[Cu(CN)$_2$(H$_2$O)$_2$]⁻ in aqueous solution, roughly seesaw, singlet, ligand bound by 2 C; ligand, in any protonation state: cyanide | B3LYP-D4/C-PCM with 12 explicit outer waters | mean bond length from Cu to the ligand's C: 1.923 Å | mean bond length from Cu to water: 2.351 Å | number of hydrogen bonds donated to the outer waters: 4 | number of hydrogen bonds accepted from the outer waters: 6